Calculations on monoclinic Na$_{2}$MnNpCl$_{8}$ [P2/m] with HSE06 yield a magnitude of the largest Mn magnetic moment within atomic spheres of 4.41 μ_B and a magnitude of the largest Np magnetic moment within atomic spheres of 2.87 μ_B.